## IrCr3 [Pm-3n], substitutional Sn impurity at the Ir site, 1 in 8
OFR2 results
density of states within about 0.4 eV of the Fermi level: 1.280 states/eV per atom

## CoFe4Zr5 [P4/mmm]
MACE-MPA-0 (machine-learned potential) results
elastic constant C44: 37.89 GPa
Poisson's ratio (Hill average): 0.328
longitudinal speed of sound in a polycrystal: 5.066 km/s
transverse speed of sound in a polycrystal: 2.562 km/s
elastic Debye temperature: 338.9 K

## In3Sr5 [Fmmm], substitutional La impurity at the Sr site (8-fold site), 1 in 20
DFT (r2SCAN) results
density of states within about 0.4 eV of the Fermi level: 0.985 states/eV per atom

## Cu3CoTi4 [P4mm]
DFT-PBEsol results
density of states within about 0.4 eV of the Fermi level: 0.901 states/eV per atom

## TiYNO2 [I212121], neutral N-site vacancy, 40-atom cell, from the pure elements
DFT (LDA) results
remark: doubtful: it includes the strain energy of another functional's geometry
formation energy: 3.43 eV

## Ta2IrAl3 [P63/mmc]
PET-OMat-S (machine-learned potential) results
volume: 15.5 Å³ per atom

## KCsO [C2/m], (001) surface, 13.5 Å film
hybrid DFT (HSE06) results
electron affinity: 1.01 eV

## Rb2SiH5F [I4mm], (100) surface, 5.7 Å film
hybrid DFT (HSE06) results
calculated smallest direct gap: 3.599 eV

## ZrMnSrN3 [P21/m], (010) surface, 9.9 Å film
DFT-PBEsol results
remark: doubtful
net magnetic moment: 0.06 μB per atom

## SrRh2Ga2 [I4/mmm], (100) surface, 6.5 Å film
DFT-PBEsol results
density of states within about 0.2 eV of the Fermi level: 0.379 states/eV per atom

## HfZnMgO4 [Imma], substitutional P impurity at the O site (next to 2 Hf, 1 Mg and 1 Zn), 1 in 16
hybrid DFT (HSE06) results
remark: doubtful
calculated widest gap near the Fermi level: 1.341 eV

## Zn2AgPt2 [P4/mbm], (100) surface, 11.0 Å film
hybrid DFT (HSE06) results
calculated band gap: 0.00 eV

## NbTa2SiC4 [P3m1]
DFT-PBEsol results
density of states within about 0.2 eV of the Fermi level: 0.467 states/eV per atom
shear modulus (Hill average): 76.44 GPa
Young's modulus (Hill average): 204.9 GPa
elastic constant C11: 331.9 GPa
elastic constant C12: 135.2 GPa
elastic constant C13: 153.9 GPa

## Pd6Ca2Sb3 [P-62m], (10-10) surface, 6.6 Å film
optB88-vdW results
work function: 3.85 eV

## Sn4Au2NiPd [P2/m], substitutional Ge impurity at the Sn site (6-fold site), 1 in 16
DFT (r2SCAN) results
lattice constant a: 5.482 Å
lattice constant b: 4.134 Å
lattice constant c: 7.148 Å
mean distance from the doped site to its 6 nearest neighbours: 2.647 Å
change in volume per atom: -1.056 %

## In2GaAs2Sb [I-4m2], (100) surface, 4.3 Å film
HSEsol results
ionization potential: 5.13 eV

## AlAgZr, (100)-oriented film, about 11 Å thick, with Cu for the outermost Ag
HISS results
density of states within about 0.2 eV of the Fermi level: 0.512 states/eV per atom

## RhNiSi4 [R-3m], (11-20) surface, 7.8 Å film
hybrid DFT (HSE06) results
calculated band gap: 0.00 eV

## Ni6Nb2Ta5 [R-3m], (10-11) surface, 8.3 Å film
DFT (r2SCAN) results
mean distance to the nearest neighbour: 2.511 Å
distance between the film's outermost nuclei: 7.576 Å
shortest distance between two atoms: 2.341 Å

## HfCoFeSi2 [I-4m2]
DFT (r2SCAN) results
density of states within about 0.4 eV of the Fermi level: 0.452 states/eV per atom

## YVO4 [I41/amd], Re substituting for Y, 1 in 8
DFT (r2SCAN) results
remark: doubtful
lattice constant a: 7.034 Å
lattice constant c: 6.356 Å
mean distance from the doped site to its 8 nearest neighbours: 2.274 Å
change in volume per atom: -1.526 %

## SnTa8 [I4/mmm], (100) surface, 9.8 Å film
DFT-PBEsol results
work function: 4.11 eV

## HfTe [P-6m2], (11-20) surface, 7.4 Å film
r2SCAN+SOC results
electron affinity: 3.60 eV

## Ga3Cu2Ca [P6/mmm], substitutional Pt impurity at the Cu site, 1 in 12
hybrid DFT (HSE06) results
density of states within about 0.4 eV of the Fermi level: 0.230 states/eV per atom

## AgGaP2S6 [C2], sheet, 1 layer
DFT (LDA) results
remark: doubtful: it includes the strain energy of another functional's geometry
formation energy: -0.40 eV per atom

## BiPbCsCl6 [P312], neutral Cs self-interstitial, 27-atom cell
DFT (LDA) results
calculated widest gap near the Fermi level: 3.058 eV
calculated gap between filled and empty levels: 0.000 eV

## Sn4TaSe10 [P-3m1], neutral Sn-site vacancy (site 2 of 2), 45-atom cell
r2SCAN+D3(BJ) results
remark: doubtful: the cells may differ in a second way, such as a distortion that only some of them made, so their differences needn't come from the stated change
largest shift of a host atom: 1.721 Å

## Rb3K2CuAs2 [R-3m]
DFT-PBEsol results
formation energy: -0.30 eV per atom

## GaAl2Li3O6 [Cm]
MS-PBEl results
mean electron effective mass: 0.41 electron masses

## powellite (MoCaO4), substitutional Na impurity at the Mo site, 1 in 4
r2SCAN+rVV10 results
calculated gap between filled and empty levels: 0.000 eV

## CoNaF3 [Cmcm], (110) surface, 8.5 Å film
DFT-PBEsol results
density of states within about 0.2 eV of the Fermi level: 0.819 states/eV per atom
spin polarisation near the Fermi level: -100 %

## Fe2Co3Ge [P-3m1], (10-10) surface, 13.8 Å film
DFT (LDA) results
remark: doubtful: it includes the strain energy of another functional's geometry
surface energy: 2.69 J/m²